ZnPbP2 in I-42d, +3% biaxial strain in the (001) plane / HISS / mean atomic volume: 24 Å³/atom
Ge₆SiC in P3m1, -0.75% (0001) biaxial strain / PBEsol / mean atomic volume: 19 Å³/atom
strontium dialuminate in C2/c, -1% (001) biaxial strain / HSE06+BSE / 589 nm refractive index with excitonic contributions included: 1.718; vs expt.: unstrained SrAl4O7 (C2/c): refractive index = 1.64 (at 589 nm, greatest principal value)
AuSrBaSb in F4̄3m / r²SCANh / mean atomic volume: 33 Å³/atom